DFT results

1. SrRhIrGe₂ in P4/nmm: DFT-r2SCAN states at Fermi level with spin-orbit coupling 0.43 per eV per atom
2. LaRhPtGe2 in P4/nmm: DFT-r2SCAN states at Fermi level with spin-orbit coupling 0.39 per eV per atom
3. ZrPdSb2 in P4/nmm: DFT-r2SCAN states at Fermi level with spin-orbit coupling 0.27 per eV per atom
4. Mg₇Au₂Ga in P3m1: DFT-r2SCAN states at Fermi level with spin-orbit coupling 0.35 per eV per atom
5. Rh3Te2 in Ibam: DFT-r2SCAN states at Fermi level with spin-orbit coupling 0.67 per eV per atom
6. SrPt2CuGa4 in R-3m: DFT-r2SCAN states at Fermi level with spin-orbit coupling 0.37 per eV per atom
7. vanadium ditelluride in R3̄m: r²SCAN+rVV10 states at Fermi level with spin-orbit coupling 0.15 per eV per atom
8. Hf₂MoRu in P4/mmm: DFT-r2SCAN states at Fermi level with spin-orbit coupling 0.75 per eV per atom
9. Ac₂Pt₃GaSi₄ in P4̄m2: DFT-r2SCAN states at Fermi level with spin-orbit coupling 0.32 per eV per atom
10. Sr₂Pt₆BAs in I4mm: DFT-r2SCAN states at Fermi level with spin-orbit coupling 0.17 per eV per atom
11. NaSrSn₂ in Cmcm: DFT-r2SCAN states at Fermi level with spin-orbit coupling 0.28 per eV per atom
12. CaLaNi2Pt6B2 in Cmmm: DFT-r2SCAN states at Fermi level with spin-orbit coupling 0.48 per eV per atom, cohesive energy with spin-orbit coupling 5.58 eV/atom